Simulation summary

compound & case & functional & remark & result \\
\hline
Si0.5Ge0.5(100), with OH on each dimer's Si and H on its Ge, on alternate sides of the row & etch step (*Ge)(*GeH)(*Si)Si(OH) + HCl(g) → (*Ge)(*GeH)(*Si)SiCl + H2O(g) (HCl replacing OH), at the Si that starts bonded to O at 1.66, Si at 2.36, Ge at 2.40 and Ge at 2.47 Å, whose 1.66 Å bond breaks, 1.22 nm² cell & r2SCAN+rVV10 & one random arrangement of the alloy & barrier ZPE correction (referenced to the adsorbed initial state) 0.07 eV; zero-point energy difference, transition state minus isolated reactants 0.14 eV; zero-point vibrational energy (ZPVE) correction to the pre-reaction adsorption energy 0.06 eV; ZPE correction to the reaction energy (separated reactants → separated products) 0.06 eV \\
stepped Si(001)-(2×1) with rebonded SB steps, H-terminated except at the reaction site & reaction GeH4(g) → GeH3* + H* (dissociative adsorption) at two neighbouring rebonded atoms at a step's foot (bare Si and bare Si), surface cell area 4.73 nm² & r2SCAN+rVV10 & - & zero-point vibrational contribution to the activation energy out of the adsorbed precursor state -0.04 eV; zero-point vibrational contribution to the energy of the activated complex, relative to the separated reactants -0.02 eV; zero-point vibrational energy (ZPVE) correction to the adsorption energy of the reactant before it reacts 0.01 eV \\
otherwise H-covered 4H-SiC(0001) with bilayer steps & reaction SiH3* + H* → SiH2* + H2(g) (elimination from an adsorbed fragment; the group's H leaves with the other site's H, and its Si atom bonds to that site) at two neighbouring atoms of a step's edge (C-SiH3 and C-H), 2.62 nm² cell & r2SCAN+rVV10 & - & ΔE_ZPE for the forward barrier, measured from the beginning of the path -0.15 eV; ΔZPE of reaction (to separated products) -0.25 eV \\
H-covered Ge(001)-2×1, strained by −3.0% in its plane & reaction H* + H* → H2(g) (recombinative desorption; both atoms leave one Ge atom) with both atoms from the first of two neighbouring top atoms that aren't dimerised (GeH-H and GeH-H), surface cell area 2.41 nm² & r2SCAN+rVV10 & - & ZPE contribution to the activation energy -0.12 eV; ΔZPE of reaction (to separated products) -0.13 eV \\
bare β-Si3N4(0001) & etch step *NH2 + *NH → *N + NH3(g) (NH3 forming from NH2 and a neighbouring NH; once the site has reacted with 3 HF), 1.50 nm² cell & r2SCAN+rVV10 & the initial surface may have a lower form; the surface is metastable, as it has a lower form & zero-point-energy contribution to the activation barrier -0.15 eV; ΔZPE of reaction with the products at infinite separation -0.17 eV \\
clean GaAs (110) & reaction SiH4(g) → SiH3* + H* (dissociative adsorption; SiH3 goes to the As atom and H to the Ga atom) at two bonded surface atoms (bare Ga and bare As), surface cell area 1.35 nm² & r2SCAN+rVV10 & - & zero-point vibrational contribution to the activation energy out of the adsorbed precursor state -0.03 eV; zero-point vibrational contribution to the energy of the activated complex, relative to the separated reactants 0.01 eV; zero-point vibrational energy (ZPVE) correction to the adsorption energy of the reactant before it reacts 0.04 eV; ZPE contribution to the overall reaction energy, from the separated reactants to the product 0.02 eV \\
otherwise H-covered AlN(0001)-2×2 with N adatoms & reaction NH2* + H* → NH3(g) (recombinative desorption) at an adatom and the nearest rest atom (N-H and Al-NH2), 1.00 nm² cell & r2SCAN+rVV10 & - & zero-point correction to the activation barrier -0.09 eV; zero-point correction to the reaction energy (to the separated products) -0.05 eV \\
amorphous InGaZnO4 with a surface OH concentration of 6.9 per nm² & reaction O-Si(SiCl3)Cl2* + H2O → O-Si(SiCl3)Cl(OH)* + HCl (co-reactant's ligand exchange; following O-H* + Si2Cl6 → O-Si(SiCl3)Cl2* + HCl; the grafted Si is bonded to one O of the surface; SiCl3 = trichlorosilyl), surface cell area 1.16 nm² & r2SCAN+rVV10 & one patch of a glass that a learned potential made & zero-point correction to the activation barrier (from an intermediate) -0.04 eV; zero-point vibrational contribution to the energy of the activated complex, relative to the separated reactants 0.08 eV; zero-point vibrational energy (ZPVE) correction to the adsorption energy of the reactant before it reacts 0.12 eV; ZPE correction to the reaction energy, separated reactants → separated products -0.05 eV \\